DFT results

[r2SCAN meta-GGA] intermetallic NbPd [Pnma, orthorhombic]: mass per unit volume = 10.06 g/cm³, energy above the lowest-energy combination of other phases = 171 meV/atom, cohesive energy (E_coh) = 5.43 eV per atom, total DOS at the Fermi energy = 0.71 per eV per atom